DFT results

Crystal	Symmetry	Theory	Formation energy [eV/atom]
Ag3Pt	Pm-3m	rev-vdW-DF2	0.02